DFT results

According to N12, neutral Ba on the Sr site (BaSr) in SnAl₅Sr₂Ba₃ [P6̄m2] (33-atom cell) has a density of states within about 0.4 eV of the Fermi level of 0.527 states/eV per atom.
According to LDA, ordered Sn₀.₂₅Ge₀.₇₅ [C2] has a density of states within about 0.4 eV of the Fermi level of 0.057 states/eV per atom.
At the GGA-PBEsol level, Ti replacing Hf (TiHf) (4-fold site) in NbHf₃CN₂ [I4mm] (1 in 15) shows a density of states within about 0.4 eV of the Fermi level of 0.423 states/eV per atom.
At the r2SCAN+D3(BJ)-ATM level, Zn replacing Au (ZnAu) in Heusler InAu₂Zr (1 in 16) shows a density of states within about 0.4 eV of the Fermi level of 0.359 states/eV per atom.
At the HSE level, Bi replacing Co (BiCo) in D019 Co₃Mo [P6₃/mmc] (1 in 18) shows a density of states within about 0.4 eV of the Fermi level of 0.459 states/eV per atom, a spin polarisation near the Fermi level of 2.42 %, a net spin moment of the cell of 32.17 μB and a largest spin moment on one atom of 1.995 μB.
At the r²SCAN level, a neutral Ga interstitial (Gaᵢ) in AlGa₈Pd₆ [R3̄] (30-atom cell) shows a density of states within about 0.4 eV of the Fermi level of 0.248 states/eV per atom.
According to HISS, Nb₆Pd₃S₁₆Br₂ [Cm] (close pair) has a density of states within about 0.4 eV of the Fermi level of 0.162 states/eV per atom.
At the r2SCAN+rVV10 level, In₂ZnAu₇Sb₂ [Fmmm] shows a density of states within about 0.4 eV of the Fermi level of 0.335 states/eV per atom.
According to HSEsol, Mo substituting for Nb (site 3 of 3) in Ta7Nb5 [Cmmm] (1 in 10) has a density of states within about 0.4 eV of the Fermi level of 1.099 states/eV per atom.
At the HSE level, neutral Nb on the Hf site (NbHf) (next to 2 C and 4 N) in Nb₂Hf₂CN₃ [P4/mmm] (32-atom cell) shows a density of states within about 0.4 eV of the Fermi level of 0.325 states/eV per atom.
According to r²SCAN, Pt₈Co [I4/mmm] has a density of states within about 0.4 eV of the Fermi level of 0.989 states/eV per atom, a spin polarisation near the Fermi level of -13.40 % and a largest spin moment on one atom of 2.299 μB.
At the GGA-PBEsol level, Tl replacing In (TlIn) (site 2 of 2) in InPd [P6/mmm] (1 in 18) shows a density of states within about 0.4 eV of the Fermi level of 0.393 states/eV per atom.
At the HSE level, Zn₃Mg₄ [R3̄] shows a density of states within about 0.4 eV of the Fermi level of 0.276 states/eV per atom.
According to BEEF-vdW, Zn replacing Cu (ZnCu) in CuIr₂Ti [P4/mmm] (1 in 8) has a density of states within about 0.4 eV of the Fermi level of 0.747 states/eV per atom.
At the LDA level, a neutral O interstitial (Oᵢ) in Ti₈C₄N₃O [R3̄m] (32-atom cell) shows a density of states within about 0.4 eV of the Fermi level of 0.336 states/eV per atom.
According to optB88-vdW, ZrTi3Sb2P2 [P3m1] has a density of states within about 0.4 eV of the Fermi level of 0.459 states/eV per atom.
At the r²SCAN level, Sn4AsTe7 [P-3m1] shows a density of states within about 0.4 eV of the Fermi level of 0.419 states/eV per atom.
At the r²SCAN level, InCo₂Y₂ [P4/mbm] (remark: doubtful: it relaxed to a cell whose proportions differ from the given one's by over 8%) shows a density of states within about 0.4 eV of the Fermi level of 0.778 states/eV per atom, a spin polarisation near the Fermi level of -32.10 %, a shear modulus (Hill average) of 37.27 GPa, a Young's modulus (Hill average) of 95.57 GPa, an elastic constant C11 of 105.1 GPa and an elastic constant C12 of 47.62 GPa.
At the LDA level, PtY₂Si₃ [P6/mmm] shows a density of states within about 0.4 eV of the Fermi level of 0.339 states/eV per atom.
At the GGA-PBEsol level, a neutral Ge vacancy (VGe) in Sc₄GeS₂ [P2₁/m] (28-atom cell) shows a density of states within about 0.4 eV of the Fermi level of 0.682 states/eV per atom.
At the optPBE-vdW level, rock salt indium arsenide [Fm3̄m] (remark: doubtful) shows a density of states within about 0.4 eV of the Fermi level of 0.597 states/eV per atom.
According to BEEF-vdW, a neutral Ca vacancy (VCa) (site 2 of 2) in IrCa₂Si [R3m] (28-atom cell) has a density of states within about 0.4 eV of the Fermi level of 0.764 states/eV per atom.
According to GGA-PBEsol, RhIrGe₄ [Fddd] has a density of states within about 0.4 eV of the Fermi level of 0.400 states/eV per atom.
According to r²SCAN, neutral Ni on the Ce site (NiCe) in ZnNiCe [P6̄2m] (27-atom cell) has a density of states within about 0.4 eV of the Fermi level of 2.023 states/eV per atom.